| crystal | space group | case | functional | theoretical band-gap energy [eV] |
|---|---|---|---|---|
| tetragonal BiGa$_{2}$Ge | I-42d | - | HISS | 0.0 |
| Co3PtNi2 | P3m1 | (11-20) surface, 6.4 Å film | HSE06 | 0.0 |